First-principles data

Within DFT-r2SCAN, ordered Hg0.25Cd0.25Zn0.5Se (#25) is found to have a directionally averaged hole effective mass (harmonic mean) of 0.200 m_0.
SnGe2Si6C (Cm) was studied in TASK, where its average electron effective mass equals 0.28 m_0.
LiPRuTi (#216) was studied in AM05, where its average electron effective mass equals 0.66 m_0.
Ag2HfMg (#225) was studied in PET-OMAD-S (machine-learned potential), where its isotropic shear modulus μ (Hill approximation) equals 35.63 GPa, its aggregate Young's modulus Y (VRH) equals 95.53 GPa, its elastic stiffness coefficient c11 equals 125.2 GPa, its elastic stiffness coefficient c12 equals 87.28 GPa, its elastic stiffness coefficient c44 equals 54.29 GPa and its Poisson's ratio (Hill) equals 0.341.
Within Tersoff (force field), ordered Ge0.7Si0.3 (#160) (+2.4% (11-20) biaxial strain, out-of-plane dimension fixed) is found to have an elastic strain energy of 15.13 meV/atom and a mean in-plane stress (negative in compression) of 4.392 GPa.
AgSn2 (#225) (+1.6% equibiaxial strain in (111)) was studied in r2SCAN+SOC, where its average volume per atom equals 25.4 A^3/atom.
Within PET-MAD-S 1.6 (machine-learned potential), AlB4Zr (#47) (superlattice with a 1 + 1 repeat) is found to have an isotropic shear modulus μ (Hill approximation) of 106.7 GPa, an aggregate Young's modulus Y (VRH) of 266.8 GPa, a Poisson's ratio (Hill) of 0.250, a polycrystalline P-wave velocity of 8.320 km/s, a v_t (polycrystal) of 4.801 km/s and a θ_D from elastic constants of 745.3 K.
Within DFT-HSE06, K2VBr3F (Immm) (remark: not the ground state) is found to have a D_calc of 3.381 g/cc, an avg. NN distance r_NN of 2.684 Å, a cell parameter a of 4.168 Å, a lattice constant b of 5.336 Å, a c-axis length of 17.13 Å and an avg. 1NN shell distance (Br site) of 2.686 Å.